Calculated properties

SevenNet-0 (machine-learned potential) predicts that KInF4 (space group I4/mcm) (remark: doubtful) has a formation energy of -2.57 eV/atom.
DFT-PBEsol gives LaYPt4Si4 (space group P4mm) a formation energy of -1.16 eV/atom.
DFT (r2SCAN) gives rhombohedral potassium iodate (initial space group R3) (remark: doubtful) a formation energy of -1.10 eV/atom. In experiments on KIO3 (P1), the formation enthalpy is -508.4 kJ/mol (298 K).
DFT (LDA) predicts that TiSnS3Se (space group P3m1) (remark: doubtful: it includes the strain energy of another functional's geometry) has a formation energy of -0.88 eV/atom.